DFT results

formula	space group	system	theory	remark	electron affinity (EA) [eV]
ordered W0.4Mo0.6Se2	-	point defect P_{Se} (site 2 of 5) in a sheet, sublattice concentration 1/20	LDA	-	5.5
SnGe3S2Se2	R3m	(11-20) surface, 9.8 Å film	HSE06	-	3.9
CdI2	-	sheet	r²SCAN	-	3.8
YBiO2I2	P4mm	sheet, 3 layers	HSEsol	doubtful	5.0
BaGeAs2	I-42d	(110) surface, 7.9 Å film	LDA	doubtful: the result may owe much to the strain of another method's geometry	3.0
Ta2SnO6	C2/m	(010) surface, 7.7 Å film	r²SCAN	-	2.9
HfS2Br2	-	Te substituting for S (site 2 of 2) in a sheet, 1 in 12	LDA	-	4.6
Sn3Ge2Se10	C2/m	sheet, 2 layers	r²SCAN	-	5.6
ordered MoSe1.5Te0.5	-	neutral point defect V_{Te} in a sheet, 36 atoms/cell	r²SCAN	doubtful	4.6
LiRbGeF6(11-20)	P312	t_film = 10.4 Å	GGA-PBEsol	-	3.6
Ag3Te(100)	I4/mmm	t_film = 4.3 Å	EV93	-	3.3
IrPTe(010)	Pca21	t_film = 18.2 Å	LDA	-	4.6
BiRuSb(010)	P21/c	t_film = 13.6 Å	SCAN+rVV10	-	4.6
cadmium cyanamide (CdCN2)	R-3m	(10-10)-oriented surface, t_film = 6.1 Å	r2SCAN+D3(BJ)	-	4.6
CsAcS2	R-3m	(11-20) surface, 4.4 Å film	HLE17	-	2.0
AuScBaS3(010)	P21/m	t_film = 9.8 Å	r²SCAN	-	3.7
AlNaFr2Cl6(110)	Fm-3m	t_film = 14.6 Å	OFR2	-	2.5
Ca2Pb	Pnma	(100) surface, 11.0 Å film	vdW-DF2	-	2.9
CdPb2SeTe2(110)	C2/m	t_film = 12.5 Å	HISS	-	3.6
SnLiRbCl6(11-20)	P312	t_film = 6.5 Å	HSE06	-	4.0
GaTaOCl4	C2	nanosheet, 1-layer	GGA-PBEsol	-	5.2
scandium thiophosphate (ScPS4)	-	point defect Sn_{Sc} in a sheet, sublattice concentration 1/6	r2SCAN+rVV10	-	5.5
CrGeO4	I41md	(110) surface, 8.8 Å film	HSE06	doubtful	8.0
SnBiSe3	P21/m	(010) surface, 4.0 Å film	r²SCAN	-	4.6
InCu2LaO4(11-20)	P-3m1	t_film = 3.6 Å	GGA-PBEsol	-	3.2
LiPoO2Br(010)	P21/m	t_film = 8.2 Å	HSEsol	-	3.4
CaSb2F12	-	neutral F vacancy (site 5 of 6) in a sheet, 30-atom cell	LDA	doubtful	7.5
Zr2S3Se	-	sheet	optPBE-vdW	-	5.4
In2AgTe3I(010)	Cm	t_film = 4.4 Å	AM05	-	3.5
ordered Hf0.25Zr0.75Se2	R-3m	nanosheet, 1-layer	GAM	-	4.9
ZrGeSeTe3	Cmc21	nanosheet, 2-layer	LDA	-	4.3
ordered In0.8Al0.2P0.2Sb0.8(010)	Imm2	t_film = 11.2 Å	r2SCAN+SOC	-	4.0